Calculated properties

Within RPBE on r2SCAN geometries, gold incorporated on the tantalum sublattice (Au_Ta) in tantalum disilicide (No. 180) (remark: not checked against measurements) is found to have a solution energy (against bulk Au and bulk Ta) of 3.62 eV.
Within PBE0-D3(BJ)//ωB97X-D3(BJ), gaseous MoCp2(NH2) (name: amidobis(cyclopentadienyl)molybdenum) (remark: not checked against measurements) is found to have a vertical ionization energy of 5.27 eV, an adiabatic ionization energy of 5.17 eV, an adiabatic electron affinity of 0.54 eV and an anion vertical detachment energy of 0.83 eV.
An O atom (bonded to 1 In, 1 Ga and 1 Zn at 1.80 to 2.09 Å) (the lower in coupling of 2 such) in amorphous mixed oxide of indium, gallium and zinc in the atomic proportions 2:2:1 (non-defective cell, melt-quench realization 4) was studied in r²SCAN (remark: such values missed their lab check; a learned potential made the glass), where its quadrupole coupling C_Q of ¹⁷O equals 4.72 MHz and its field-gradient asymmetry η equals 0.27.
the gas-phase dissociation Ni(O)H → NiO + H was studied in ωB97M-V//ωB97X-D3(BJ) (remark: not checked against measurements; unsure, as CCSD(T) disagrees; a ground state's spin is unsure), where its bond dissociation energy at 0 K equals 2.17 eV.